Computed values

| compound | symmetry | system | functional | result | observed |
|---|---|---|---|---|---|
| Cu27Se16 | Pm | - | DFT-r2SCAN | formation energy from the elements -0.14 eV per atom | - |
| Ac3O4 | P-3m1 | metal: Ba | DFT-r2SCAN | reduction limit V_red (vs. Ba) 0.00 V; specific capacity for the first step of reduction by barium 0 mAh/g | - |
| Sc2In2Zr2N3 | P-3m1 | NM calculation | DFT-r2SCAN | cell volume per atom 15.5 Å3/atom | - |
| CoZnB | Cmcm | - | DFT-r2SCAN | magnetization M 0.29 μB/atom | - |
| BeZn2Si3As6 (010) surface | Fdd2 | - | the study of adsorption in HSE06 (starting from r²SCAN's structures) | hydrogen adsorption energy calculated with the HSE06 hybrid functional -0.28 eV | - |
| Na2LiSn3N3 | Cmc2_1 | - | DFT-HSE06 | calculated bandgap energy 1.87 eV | - |
| ZnSiS3 (110) surface | C2/m | - | DFT-r2SCAN | E_vac − E_VBM 6.57 eV | - |
| Ba2Si | Fm-3m | - | DFT-HSE06 | calculated bandgap energy 0.39 eV | - |
| Nb2InB3 | Cmcm | - | DFT-r2SCAN | magnetization M 0.00 μB/atom | - |
| Rb4La4Ta7ReO28 | Cm | - | r²SCANh | cell volume per atom 15.2 Å3/atom | - |
| Ca2PbSnSi2O10 | P-1 | - | DFT-r2SCAN | G-modulus 58 GPa; Young modulus 150 GPa | - |
| PbTeO3 | P41 | - | DFT-r2SCAN | D_calc 7.37 g/cc; E_hull (compound itself excluded from the hull) -10 meV per atom; cohesion energy 3.94 eV per atom | PbTeO3 (tetragonal): density 7.531 g/cm³ (calculated from X-ray cell) |
| TaIrB | Pnma | - | DFT-r2SCAN | calculated bandgap energy 0.00 eV | - |
| AgAlF6 | C2/m | - | r²SCAN+rVV10 | formation energy from the elements -2.44 eV per atom | - |
| MgSc5Nb6O24 | P-1 | - | DFT-r2SCAN | D_calc 4.71 g/cc; E_hull (compound itself excluded from the hull) 34 meV per atom; cohesion energy 6.80 eV per atom | - |
| IrCuBe2 | Fm-3m | - | DFT-r2SCAN | D_calc 11.14 g/cc; E_hull (compound itself excluded from the hull) 44 meV per atom; cohesion energy 5.06 eV per atom; DOS at the Fermi level 0.28 per eV per atom | - |